Computed values

PBE+U run on monoclinic Cr5Fe6AlO16 (chromium iron aluminum oxide) in Cm finished: lattice constant a = 10.36 Å, lattice constant b = 6.051 Å, lattice constant c = 10.44 Å, β of the conventional cell = 109.3 °
mBJ run on trigonal NiMgKO6I in P312, (0001) biaxial strain, ε_∥ = +3.6%, ε_⊥ = 0 finished: net moment = 0.20 μB/atom
DFT-PBE run on LaTi2TaO8 in I-4m2 finished: lowest optical phonon at the zone centre (negative if imaginary) = 99.14 cm⁻¹, mean electronic relative permittivity = 5.266, long-wavelength refractive index (mean over directions) = 2.295, birefringence (extraordinary less ordinary index) = 0.214
DFT (r2SCAN) run on rock salt indium(III) nitride finished: calculated band gap = 0.41 eV; vs observed: InN (wurtzite, P63mc): band gap = 0.7 eV (298 K, approximate)
DFT-PBEsol run on tetragonal ZrSi3O8 in P-4m2, (001) in-plane biaxial strain of -3% (remark: doubtful) finished: hole mass (harmonic mean over directions) = 1.788 m_e
LAK run on tetragonal La2AgCuSb4 (lanthanum silver copper antimonide) in P-4m2 (remark: doubtful: it includes the strain energy of another functional's geometry) finished: energy of formation = -0.73 eV/atom
PET-OMat-S (machine-learned potential) run on tetragonal Ni2YB2Ge in I4/mmm finished: energy of formation = -0.15 eV/atom
PET-MAD-S 1.6 (machine-learned potential) run on GaS in R3m (remark: doubtful: it includes the strain energy of another functional's geometry) finished: energy of formation = -0.80 eV/atom; vs observed: GaS (P63/mmc): formation enthalpy = -194.1 kJ/mol (298 K)